Relaxed structures from a DFT study of La at the coincidence interface of Cu(111) with Ru(0001)

They can include metastable forms and reference structures, such as a clean host or a free molecule. Learned potentials proposed many of the starting structures, and made any amorphous part.

A periodic cell (Cu107La), relaxed in r2SCAN:
108
Lattice="10.727 0 0 0 10.727 0 0 0 10.727" pbc="T T T"
Cu 3.584 0.01 0.002
La 7.152 0.008 0.001
Cu 10.72 0.007 0.001
Cu 1.787 1.798 0.001
Cu 5.224 1.933 0.005
Cu 9.079 1.934 0.003
Cu 0.055 3.642 0.002
Cu 3.52 3.64 0.003
Cu 7.153 3.571 0.003
Cu 1.788 5.372 0.001
Cu 5.365 5.37 0.002
Cu 8.938 5.374 0.001
Cu 0.057 7.104 0
Cu 3.522 7.102 0.001
Cu 7.151 7.173 0
Cu 5.224 8.81 0
Cu 1.79 8.946 0.002
Cu 1.785 0.008 1.79
Cu 0.031 1.819 1.81
Cu 3.543 1.817 1.812
Cu 1.788 3.597 1.805
Cu 5.343 3.614 1.814
Cu 8.959 3.619 1.81
Cu 0.011 5.373 1.804
Cu 3.565 5.372 1.805
Cu 7.151 5.373 1.788
Cu 1.788 7.148 1.804
Cu 5.343 7.129 1.811
Cu 8.959 7.129 1.81
Cu 0.032 8.926 1.81
Cu 3.544 8.926 1.81
Cu 5.228 0.008 1.928
Cu 9.077 0.008 1.928
Cu 7.155 1.932 1.929
Cu 7.149 8.812 1.929
Cu 0.056 0.009 3.633
Cu 3.52 0.009 3.633
Cu 7.153 0.007 3.57
Cu 1.787 1.811 3.589
Cu 5.344 1.817 3.611
Cu 8.96 1.819 3.609
Cu 0.01 3.596 3.587
Cu 3.564 3.595 3.588
Cu 7.153 3.641 3.632
Cu 1.788 5.373 3.587
Cu 5.349 5.372 3.589
Cu 8.955 5.373 3.589
Cu 0.011 7.149 3.588
Cu 3.566 7.148 3.589
Cu 7.152 7.105 3.634
Cu 1.789 8.932 3.589
Cu 5.343 8.926 3.611
Cu 8.959 8.927 3.61
Cu 1.788 0.009 5.365
Cu 5.364 0.007 5.367
Cu 8.94 0.009 5.362
Cu 0.011 1.812 5.364
Cu 3.565 1.813 5.365
Cu 7.152 1.799 5.363
Cu 1.787 3.595 5.364
Cu 5.35 3.596 5.365
Cu 8.955 3.597 5.364
Cu 0.011 5.374 5.365
Cu 3.566 5.37 5.365
Cu 7.152 5.372 5.365
Cu 1.79 7.149 5.365
Cu 5.349 7.147 5.365
Cu 8.954 7.147 5.365
Cu 0.012 8.931 5.364
Cu 3.566 8.932 5.365
Cu 7.152 8.945 5.366
Cu 0.057 0.008 7.097
Cu 3.521 0.008 7.096
Cu 1.788 1.812 7.14
Cu 5.345 1.817 7.119
Cu 8.961 1.818 7.119
Cu 0.011 3.595 7.14
Cu 3.566 3.595 7.142
Cu 7.152 3.639 7.096
Cu 1.789 5.371 7.142
Cu 5.349 5.371 7.141
Cu 8.955 5.371 7.14
Cu 0.013 7.149 7.141
Cu 3.567 7.148 7.142
Cu 7.151 7.102 7.097
Cu 1.79 8.933 7.14
Cu 5.344 8.925 7.12
Cu 8.96 8.927 7.118
Cu 7.151 0.01 7.159
Cu 5.227 0.009 8.801
Cu 9.076 0.009 8.802
Cu 7.155 1.932 8.8
Cu 7.149 8.812 8.8
Cu 1.792 0.009 8.939
Cu 0.033 1.818 8.92
Cu 3.545 1.818 8.92
Cu 1.789 3.596 8.925
Cu 5.345 3.615 8.919
Cu 8.961 3.615 8.918
Cu 0.012 5.372 8.924
Cu 3.566 5.371 8.925
Cu 7.153 5.37 8.942
Cu 1.789 7.147 8.925
Cu 5.345 7.125 8.919
Cu 8.961 7.129 8.915
Cu 0.034 8.927 8.918
Cu 3.546 8.925 8.919
Cu 9.08 8.81 10.724

A periodic cell (Cu108La), relaxed in r2SCAN:
109
Lattice="10.727 0 0 0 10.727 0 0 0 10.727" pbc="T T T"
Cu 10.667 8.943 1.446
Cu 3.714 8.94 1.495
Cu 8.887 0.149 1.623
Cu 8.881 7.005 1.623
Cu 6.933 8.939 1.591
Cu 5.324 0.067 1.707
Cu 3.53 1.832 1.724
Cu 7.099 1.841 1.725
Cu 10.709 1.839 1.721
Cu 5.314 3.576 1.712
Cu 3.53 5.321 1.724
Cu 7.098 5.309 1.725
Cu 10.708 5.314 1.717
Cu 5.325 7.085 1.706
Cu 1.751 3.577 1.754
Cu 8.907 3.575 1.752
Cu 1.789 7.222 1.843
Cu 1.791 10.659 1.845
Cu 6.929 0.181 3.565
Cu 3.71 0.283 3.56
Cu 10.672 0.329 3.564
Cu 8.838 1.828 3.563
Cu 1.793 1.855 3.562
Cu 5.338 1.97 3.562
Cu 3.521 3.577 3.561
Cu 7.143 3.575 3.562
Cu 10.676 3.579 3.561
Cu 5.338 5.184 3.56
Cu 1.794 5.302 3.56
Cu 8.836 5.325 3.56
Cu 10.67 6.823 3.559
Cu 3.711 6.873 3.562
Cu 6.931 6.971 3.559
Cu 0.795 8.938 3.561
Cu 2.895 8.942 3.562
Cu 5.346 8.941 3.561
La 8.776 8.941 3.562
Cu 1.791 7.223 5.278
Cu 1.792 10.66 5.28
Cu 5.321 0.066 5.417
Cu 3.53 1.834 5.399
Cu 7.097 1.84 5.401
Cu 10.707 1.843 5.402
Cu 1.75 3.578 5.368
Cu 5.313 3.578 5.41
Cu 8.905 3.578 5.371
Cu 3.529 5.322 5.398
Cu 7.098 5.312 5.398
Cu 10.706 5.314 5.403
Cu 5.324 7.086 5.414
Cu 8.885 0.149 5.5
Cu 8.88 7.005 5.5
Cu 6.932 8.94 5.529
Cu 3.708 8.938 5.63
Cu 10.671 8.942 5.677
Cu 1.754 1.785 7.133
Cu 1.754 5.37 7.132
Cu 3.529 0.049 7.181
Cu 7.098 0.049 7.192
Cu 10.707 0.056 7.188
Cu 5.309 1.821 7.171
Cu 8.908 1.855 7.202
Cu 3.514 3.578 7.165
Cu 7.106 3.577 7.168
Cu 10.714 3.578 7.163
Cu 5.311 5.332 7.172
Cu 8.907 5.3 7.203
Cu 3.53 7.102 7.181
Cu 7.098 7.104 7.191
Cu 10.707 7.1 7.188
Cu 1.793 8.94 7.201
Cu 8.839 8.94 7.18
Cu 5.337 8.94 7.317
Cu 1.75 0.019 8.924
Cu 8.906 0.026 8.923
Cu 5.314 0.062 8.927
Cu 3.513 1.816 8.925
Cu 7.107 1.82 8.925
Cu 10.714 1.815 8.925
Cu 1.752 3.579 8.925
Cu 5.305 3.575 8.925
Cu 8.914 3.576 8.925
Cu 3.516 5.337 8.926
Cu 7.107 5.333 8.925
Cu 10.712 5.34 8.925
Cu 1.75 7.133 8.923
Cu 5.315 7.092 8.926
Cu 8.908 7.128 8.926
Cu 3.52 8.94 8.925
Cu 7.141 8.939 8.927
Cu 10.677 8.942 8.922
Cu 5.338 8.94 10.532
Cu 8.909 1.853 10.646
Cu 8.908 5.298 10.647
Cu 3.528 0.05 10.669
Cu 7.099 0.049 10.659
Cu 10.709 0.055 10.66
Cu 1.754 1.784 10.716
Cu 5.311 1.821 10.68
Cu 3.515 3.576 10.685
Cu 7.107 3.576 10.681
Cu 10.714 3.576 10.687
Cu 5.311 5.33 10.679
Cu 1.755 5.37 10.717
Cu 3.53 7.104 10.669
Cu 7.099 7.102 10.659
Cu 10.708 7.101 10.659
Cu 1.794 8.94 10.65
Cu 8.837 8.941 10.669

A periodic cell (Cu90LaRu48), relaxed in r2SCAN with the first 25 atoms held:
139
Lattice="8.8487 2.1895 0 -6.3205 6.5684 0 0 0 23.3596" pbc="T T T"
Ru 1.865 1.82 19.224
Ru -0.64 2.51 19.224
Ru 6.286 2.876 19.211
Ru 3.736 3.631 19.201
Ru 1.248 4.398 19.211
Ru -1.245 5.075 19.206
Ru 5.706 5.415 19.201
Ru -3.764 5.81 19.211
Ru 3.176 6.228 19.201
Ru -6.305 6.564 19.224
Ru 0.625 6.946 19.206
Ru -1.931 7.631 19.206
Cu 0.414 1.442 21.442
Cu 3.009 1.428 21.478
Cu 5.542 1.465 21.459
Cu 1.751 3.516 21.503
Cu -0.872 3.696 21.478
Cu 6.797 3.752 21.503
Cu 0.398 5.747 21.459
Cu -4.779 5.815 21.503
Cu -2.171 5.871 21.459
Cu 1.633 7.959 21.478
Cu 4.341 3.645 21.597
Cu -3.459 3.742 21.597
Cu 2.886 5.696 21.597
Cu 1.664 0.777 0.157
Cu 0.373 2.934 0.161
Cu 2.946 2.941 0.211
Cu 5.505 2.931 0.224
Cu 7.997 2.926 0.161
Cu -2.144 2.96 0.204
Cu -0.9 5.139 0.176
Cu 1.623 5.091 0.224
Cu -3.419 5.182 0.214
Cu -2.11 7.341 0.178
Cu 0.401 7.289 0.18
Cu 2.907 7.302 0.207
Cu 4.186 5.131 0.267
Cu -0.896 2.239 2.224
Cu 6.721 2.228 2.24
Cu 1.635 2.258 2.23
Cu -2.166 4.44 2.243
Cu 0.353 4.426 2.244
Cu -5.928 6.631 2.223
Cu -0.883 6.624 2.235
Cu -3.411 6.651 2.234
Cu 4.183 2.253 2.25
Cu 2.898 4.433 2.277
Cu 5.438 4.429 2.271
Cu 1.645 6.612 2.254
Cu 4.169 6.634 2.267
Cu 5.429 1.546 4.287
Cu 0.348 1.565 4.269
Cu 2.887 1.568 4.281
Cu -3.438 3.735 4.306
Cu -0.919 3.735 4.289
Cu 1.613 3.745 4.308
Cu 4.152 3.738 4.321
Cu 6.682 3.72 4.291
Cu -4.688 5.943 4.287
Cu -2.168 5.933 4.278
Cu 0.367 5.924 4.292
Cu 2.896 5.93 4.323
Cu 1.654 8.121 4.282
Cu 1.575 0.895 6.293
Cu -2.197 2.997 6.324
Cu 7.935 3.046 6.347
Cu -3.445 5.226 6.324
Cu -0.915 5.236 6.321
Cu -2.189 7.432 6.309
Cu 0.397 7.435 6.302
Cu 5.393 3.022 6.364
Cu 0.319 3.067 6.354
Cu 2.854 3.057 6.365
Cu 1.618 5.243 6.375
Cu 4.14 5.221 6.388
Cu 2.908 7.433 6.363
Cu -2.191 4.448 8.307
Cu -3.544 6.763 8.273
Cu -0.867 6.781 8.279
Cu 0.322 0.182 8.415
Cu -0.943 2.332 8.424
Cu 4.064 2.332 8.412
Cu 1.528 2.398 8.405
Cu 6.668 2.354 8.401
Cu 5.371 4.47 8.446
Cu 0.324 4.591 8.431
Cu 4.164 6.709 8.445
Cu 1.662 6.765 8.413
Cu 2.851 4.546 8.456
Cu 5.352 1.926 10.43
Cu 2.607 1.768 10.453
Cu -0.756 3.728 10.476
Cu 5.354 5.804 10.509
Cu -4.967 5.924 10.477
Cu 0.506 6.198 10.454
Cu 1.467 8.319 10.55
Cu 0.296 1.565 10.562
Cu 3.972 3.799 10.581
Cu 6.697 3.916 10.557
Cu 1.561 3.977 10.562
Cu 2.914 6.005 10.574
La -2.227 6.05 10.601
Ru 3.434 2.149 12.807
Ru 0.851 2.856 12.801
Ru 7.817 3.229 12.819
Ru -1.712 3.583 12.815
Ru 5.296 3.975 12.809
Ru 2.753 4.686 12.84
Ru 0.21 5.372 12.817
Ru 4.617 6.562 12.814
Ru -4.819 6.925 12.797
Ru 2.118 7.237 12.803
Ru -0.373 7.955 12.812
Ru -2.306 6.164 13.035
Ru 1.912 1.792 14.94
Ru -0.622 2.513 14.939
Ru 6.323 2.884 14.931
Ru 5.683 5.437 14.941
Ru 0.644 6.883 14.928
Ru 2.538 8.714 14.937
Ru 3.804 3.618 14.955
Ru 1.275 4.332 14.956
Ru -1.236 5.036 14.99
Ru -3.821 5.794 14.999
Ru 3.164 6.166 14.958
Ru -1.876 7.661 14.988
Ru 3.366 2.165 17.115
Ru 0.839 2.894 17.102
Ru 7.793 3.249 17.094
Ru -1.687 3.608 17.111
Ru 5.263 3.978 17.113
Ru 2.736 4.724 17.116
Ru 0.216 5.452 17.093
Ru -2.31 6.175 17.091
Ru 4.642 6.533 17.128
Ru -4.845 6.913 17.115
Ru 2.106 7.274 17.098
Ru -0.414 7.995 17.09

A periodic cell (Cu90LaRu48), relaxed in r2SCAN with the first 25 atoms held:
139
Lattice="8.8487 2.1895 0 -6.3205 6.5684 0 0 0 23.3596" pbc="T T T"
Ru 1.865 1.82 19.224
Ru -0.64 2.51 19.224
Ru 6.286 2.876 19.211
Ru 3.736 3.631 19.201
Ru 1.248 4.398 19.211
Ru -1.245 5.075 19.206
Ru 5.706 5.415 19.201
Ru -3.764 5.81 19.211
Ru 3.176 6.228 19.201
Ru -6.305 6.564 19.224
Ru 0.625 6.946 19.206
Ru -1.931 7.631 19.206
Cu 0.414 1.442 21.442
Cu 3.009 1.428 21.478
Cu 5.542 1.465 21.459
Cu 1.751 3.516 21.503
Cu -0.872 3.696 21.478
Cu 6.797 3.752 21.503
Cu 0.398 5.747 21.459
Cu -4.779 5.815 21.503
Cu -2.171 5.871 21.459
Cu 1.633 7.959 21.478
Cu 4.341 3.645 21.597
Cu -3.459 3.742 21.597
Cu 2.886 5.696 21.597
Cu 1.728 0.662 0.159
Cu 0.435 2.824 0.162
Cu 3.006 2.828 0.202
Cu 5.568 2.828 0.21
Cu 8.062 2.82 0.158
Cu -2.078 2.858 0.213
Cu -0.835 5.034 0.186
Cu 1.684 4.979 0.216
Cu -3.347 5.074 0.23
Cu -2.048 7.233 0.177
Cu 0.465 7.184 0.175
Cu 2.976 7.193 0.206
Cu 4.252 5.024 0.264
Cu -0.767 2.028 2.231
Cu 1.76 2.039 2.221
Cu 6.84 2.03 2.234
Cu 4.307 2.052 2.24
Cu 0.476 4.214 2.241
Cu -5.805 6.417 2.225
Cu -3.282 6.444 2.249
Cu -0.763 6.422 2.238
Cu 1.765 6.405 2.24
Cu -2.036 4.236 2.264
Cu 3.018 4.223 2.256
Cu 5.563 4.229 2.271
Cu 4.297 6.426 2.269
Cu 0.55 1.234 4.276
Cu 3.089 1.263 4.283
Cu -3.249 3.439 4.329
Cu -0.73 3.421 4.302
Cu 1.796 3.413 4.272
Cu 6.867 3.436 4.3
Cu 4.326 3.45 4.303
Cu -4.496 5.632 4.292
Cu -1.98 5.632 4.306
Cu 0.535 5.617 4.279
Cu 3.07 5.623 4.293
Cu -0.715 7.825 4.287
Cu 1.817 7.812 4.274
Cu 1.903 0.472 6.31
Cu 0.576 2.601 6.341
Cu 8.171 2.643 6.327
Cu 5.614 2.677 6.328
Cu -0.68 4.812 6.348
Cu 1.836 4.784 6.28
Cu 0.588 7.02 6.304
Cu 3.136 7.03 6.311
Cu -1.951 2.638 6.387
Cu 3.11 2.647 6.356
Cu -3.188 4.841 6.38
Cu 4.365 4.851 6.381
Cu -1.915 7.03 6.355
Cu 1.908 6.157 8.242
Cu 6.875 1.885 8.309
Cu -5.608 6.284 8.294
Cu 1.914 1.848 8.434
Cu 4.4 1.862 8.404
Cu 0.627 3.958 8.36
Cu 3.14 4.032 8.42
Cu -3.089 6.243 8.434
Cu -0.584 6.192 8.392
Cu 4.436 6.275 8.44
Cu -0.656 1.81 8.454
Cu -1.885 4.022 8.451
Cu 5.635 4.072 8.456
Cu 0.776 5.176 10.382
Cu -0.79 7.505 10.412
Cu 0.716 1.242 10.521
Cu 6.808 3.333 10.507
Cu 3.481 5.294 10.477
Cu -4.112 5.486 10.527
Cu 3.142 1.034 10.552
Cu 4.471 3.102 10.552
Cu -0.588 3.168 10.554
Cu -3.049 3.311 10.592
Cu 2.079 3.251 10.569
Cu -1.657 5.326 10.557
La 1.979 7.581 10.598
Ru 1.478 0.365 12.804
Ru -1.026 1.134 12.83
Ru 5.88 1.52 12.834
Ru 3.345 2.227 12.824
Ru 0.813 2.939 12.807
Ru -1.711 3.685 12.839
Ru 5.268 4.042 12.814
Ru 2.685 4.752 12.807
Ru 0.158 5.526 12.805
Ru -2.366 6.258 12.806
Ru 4.585 6.552 12.811
Ru 2.088 7.307 13.031
Ru 4.399 1.108 14.93
Ru 1.871 1.84 14.941
Ru 6.309 2.938 14.947
Ru 3.777 3.669 14.935
Ru 1.234 4.396 14.927
Ru -1.294 5.124 14.939
Ru -3.812 5.839 14.944
Ru -0.002 0.042 15.002
Ru -0.649 2.57 14.966
Ru 5.669 5.476 14.963
Ru 3.165 6.188 15
Ru 0.579 6.94 14.985
Ru 5.875 1.458 17.094
Ru 3.354 2.187 17.09
Ru 0.829 2.922 17.102
Ru 7.776 3.279 17.122
Ru -1.696 3.645 17.105
Ru 5.247 4.001 17.115
Ru 2.717 4.738 17.122
Ru 0.192 5.471 17.091
Ru -2.324 6.202 17.08
Ru 4.638 6.563 17.129
Ru -4.843 6.93 17.116
Ru 2.092 7.298 17.111

A periodic cell (Cu90LaRu48), relaxed in r2SCAN with the first 25 atoms held:
139
Lattice="8.8487 2.1895 0 -6.3205 6.5684 0 0 0 23.3596" pbc="T T T"
Ru 1.865 1.82 19.224
Ru -0.64 2.51 19.224
Ru 6.286 2.876 19.211
Ru 3.736 3.631 19.201
Ru 1.248 4.398 19.211
Ru -1.245 5.075 19.206
Ru 5.706 5.415 19.201
Ru -3.764 5.81 19.211
Ru 3.176 6.228 19.201
Ru -6.305 6.564 19.224
Ru 0.625 6.946 19.206
Ru -1.931 7.631 19.206
Cu 0.414 1.442 21.442
Cu 3.009 1.428 21.478
Cu 5.542 1.465 21.459
Cu 1.751 3.516 21.503
Cu -0.872 3.696 21.478
Cu 6.797 3.752 21.503
Cu 0.398 5.747 21.459
Cu -4.779 5.815 21.503
Cu -2.171 5.871 21.459
Cu 1.633 7.959 21.478
Cu 4.341 3.645 21.597
Cu -3.459 3.742 21.597
Cu 2.886 5.696 21.597
Cu 1.618 0.804 0.16
Cu -2.187 2.985 0.205
Cu 0.33 2.96 0.163
Cu 2.9 2.968 0.212
Cu 5.456 2.957 0.227
Cu 7.949 2.954 0.163
Cu 1.577 5.12 0.218
Cu -3.462 5.209 0.209
Cu -0.943 5.164 0.172
Cu 0.354 7.32 0.177
Cu 2.862 7.334 0.201
Cu -2.157 7.368 0.178
Cu 4.14 5.159 0.263
Cu 0.299 0.117 2.224
Cu -0.981 2.29 2.233
Cu 1.545 2.31 2.236
Cu 6.624 2.288 2.239
Cu -2.246 4.492 2.241
Cu 0.27 4.48 2.246
Cu -3.499 6.702 2.232
Cu -0.971 6.675 2.229
Cu 1.557 6.672 2.238
Cu 4.089 2.304 2.253
Cu 2.807 4.487 2.268
Cu 5.348 4.482 2.266
Cu 4.083 6.689 2.255
Cu 0.223 1.638 4.29
Cu 2.753 1.637 4.294
Cu 5.289 1.617 4.284
Cu -3.561 3.817 4.291
Cu -1.034 3.812 4.294
Cu 1.49 3.82 4.316
Cu 4.016 3.813 4.309
Cu 6.543 3.814 4.296
Cu -4.822 6.025 4.274
Cu -2.291 6.009 4.276
Cu 0.249 6.011 4.28
Cu 2.763 6.014 4.294
Cu 1.491 8.211 4.266
Cu 1.418 0.981 6.34
Cu -2.353 3.145 6.337
Cu 5.217 3.102 6.332
Cu 7.733 3.173 6.348
Cu -3.618 5.345 6.301
Cu 3.965 5.323 6.329
Cu -1.045 5.351 6.297
Cu -2.369 7.519 6.337
Cu 0.188 7.537 6.336
Cu 2.675 7.568 6.278
Cu 2.693 3.143 6.383
Cu 0.17 3.159 6.379
Cu 1.464 5.348 6.367
Cu 3.837 6.884 8.249
Cu 5.175 4.572 8.324
Cu -2.334 4.71 8.284
Cu -1.126 6.882 8.346
Cu 0.057 0.335 8.373
Cu 3.869 2.431 8.441
Cu 6.426 2.469 8.438
Cu 0.171 4.707 8.42
Cu -3.737 6.839 8.374
Cu 1.383 6.892 8.41
Cu -1.168 2.516 8.462
Cu 1.357 2.489 8.453
Cu 2.674 4.661 8.46
Cu -2.436 6.398 10.34
Cu -5.254 6.228 10.405
Cu 2.427 1.688 10.549
Cu 5.076 1.896 10.525
Cu 6.502 3.885 10.537
Cu -0.996 4.136 10.487
Cu 2.344 6.099 10.506
Cu -0.054 6.327 10.497
Cu 0.023 1.867 10.558
Cu 3.744 3.786 10.566
La -3.763 4.005 10.595
Cu 1.364 3.966 10.568
Cu 1.256 8.327 10.573
Ru 3.46 2.131 12.82
Ru 0.894 2.83 12.838
Ru 7.841 3.204 12.81
Ru 5.297 3.925 12.831
Ru 2.78 4.701 12.809
Ru 0.261 5.357 12.807
Ru -2.25 6.127 12.834
Ru -4.77 6.88 12.804
Ru 2.171 7.242 12.799
Ru -0.343 7.943 12.823
Ru -1.637 3.536 12.857
Ru 4.668 6.523 13.02
Ru 6.357 2.863 14.942
Ru -1.231 5.047 14.927
Ru 0.672 6.87 14.926
Ru -1.864 7.616 14.929
Ru 2.57 8.707 14.941
Ru 1.938 1.778 14.953
Ru -0.597 2.49 14.966
Ru 3.814 3.604 14.955
Ru 1.296 4.327 14.961
Ru 5.734 5.392 14.995
Ru -3.748 5.817 14.989
Ru 3.169 6.145 15.003
Ru 3.383 2.152 17.104
Ru 0.855 2.888 17.109
Ru 7.804 3.241 17.101
Ru -1.665 3.612 17.114
Ru 5.271 3.964 17.125
Ru 2.744 4.712 17.129
Ru 0.22 5.444 17.078
Ru -2.287 6.169 17.095
Ru 4.658 6.536 17.124
Ru -4.829 6.904 17.118
Ru 2.114 7.273 17.108
Ru -0.41 7.983 17.072

A periodic cell (Cu90LaRu48), relaxed in r2SCAN with the first 25 atoms held:
139
Lattice="8.8487 2.1895 0 -6.3205 6.5684 0 0 0 23.3596" pbc="T T T"
Ru 1.865 1.82 19.224
Ru -0.64 2.51 19.224
Ru 6.286 2.876 19.211
Ru 3.736 3.631 19.201
Ru 1.248 4.398 19.211
Ru -1.245 5.075 19.206
Ru 5.706 5.415 19.201
Ru -3.764 5.81 19.211
Ru 3.176 6.228 19.201
Ru -6.305 6.564 19.224
Ru 0.625 6.946 19.206
Ru -1.931 7.631 19.206
Cu 0.414 1.442 21.442
Cu 3.009 1.428 21.478
Cu 5.542 1.465 21.459
Cu 1.751 3.516 21.503
Cu -0.872 3.696 21.478
Cu 6.797 3.752 21.503
Cu 0.398 5.747 21.459
Cu -4.779 5.815 21.503
Cu -2.171 5.871 21.459
Cu 1.633 7.959 21.478
Cu 4.341 3.645 21.597
Cu -3.459 3.742 21.597
Cu 2.886 5.696 21.597
Cu 1.687 0.746 0.157
Cu -2.116 2.936 0.201
Cu 0.398 2.905 0.158
Cu 2.97 2.908 0.202
Cu 5.531 2.902 0.215
Cu 8.022 2.898 0.158
Cu -0.874 5.112 0.176
Cu 1.646 5.06 0.217
Cu -3.392 5.154 0.214
Cu -2.086 7.312 0.176
Cu 0.425 7.262 0.177
Cu 2.931 7.273 0.202
Cu 4.212 5.101 0.26
Cu -0.841 2.183 2.22
Cu 1.684 2.2 2.22
Cu 4.232 2.198 2.242
Cu 6.767 2.177 2.234
Cu -2.114 4.39 2.244
Cu 0.402 4.371 2.236
Cu -5.884 6.572 2.22
Cu -3.363 6.595 2.233
Cu -0.838 6.57 2.236
Cu 1.689 6.556 2.245
Cu 2.947 4.373 2.254
Cu 5.493 4.379 2.252
Cu 4.215 6.58 2.254
Cu 0.435 1.472 4.264
Cu 2.965 1.484 4.273
Cu 5.5 1.47 4.285
Cu -3.373 3.667 4.289
Cu -0.843 3.655 4.279
Cu 1.689 3.661 4.282
Cu 4.241 3.669 4.286
Cu 6.761 3.654 4.28
Cu 0.429 5.842 4.29
Cu 2.961 5.834 4.291
Cu -4.619 5.857 4.281
Cu -2.099 5.855 4.288
Cu 1.709 8.032 4.277
Cu 1.714 0.757 6.307
Cu -2.127 2.947 6.302
Cu 0.431 2.945 6.31
Cu 5.51 2.941 6.343
Cu 8.032 2.933 6.309
Cu 2.997 2.971 6.294
Cu -3.358 5.132 6.35
Cu -0.834 5.12 6.332
Cu -2.088 7.329 6.324
Cu 0.457 7.316 6.327
Cu 2.983 7.28 6.304
Cu 1.699 5.121 6.354
Cu 4.231 5.127 6.376
Cu -0.89 2.255 8.287
Cu 1.776 2.268 8.277
Cu -5.861 6.518 8.286
Cu -0.809 6.603 8.324
Cu 4.231 2.24 8.368
Cu 6.785 2.239 8.39
Cu -2.093 4.391 8.39
Cu 0.452 4.398 8.406
Cu 5.476 4.395 8.447
Cu -3.361 6.592 8.387
Cu 1.736 6.599 8.392
Cu 2.973 4.435 8.452
Cu 4.261 6.579 8.454
Cu 5.457 1.489 10.367
Cu -1.992 5.863 10.371
Cu 0.455 5.963 10.398
Cu 3.132 1.382 10.452
Cu -0.787 3.874 10.501
Cu 1.551 8.01 10.488
La 0.463 1.493 10.569
Cu -3.255 3.577 10.568
Cu 6.544 3.61 10.561
Cu 4.095 3.665 10.569
Cu 1.733 3.941 10.57
Cu -4.38 5.712 10.575
Cu 3.035 6.001 10.583
Ru 3.369 2.189 12.823
Ru -1.711 3.597 12.826
Ru 5.275 3.991 12.84
Ru 2.744 4.708 12.842
Ru 0.194 5.416 12.824
Ru -2.341 6.187 12.826
Ru 4.62 6.543 12.841
Ru 2.123 7.253 12.825
Ru -0.402 7.995 12.825
Ru 0.832 2.935 12.888
Ru 7.764 3.218 12.877
Ru -4.811 6.892 12.891
Ru -1.274 5.077 14.914
Ru 0.631 6.905 14.916
Ru -1.904 7.641 14.909
Ru 1.894 1.805 14.975
Ru -0.645 2.525 14.974
Ru 6.309 2.893 14.961
Ru 3.783 3.63 14.966
Ru 1.264 4.359 14.967
Ru 5.678 5.442 14.967
Ru -3.796 5.807 14.969
Ru 3.162 6.178 14.972
Ru 2.526 8.726 14.976
Ru 3.366 2.163 17.108
Ru 0.833 2.902 17.116
Ru 7.785 3.256 17.116
Ru -1.688 3.629 17.108
Ru 5.255 3.983 17.12
Ru 2.729 4.731 17.119
Ru 0.197 5.462 17.077
Ru -2.31 6.182 17.08
Ru 4.639 6.544 17.122
Ru -4.845 6.912 17.119
Ru 2.095 7.277 17.108
Ru -0.434 7.993 17.077
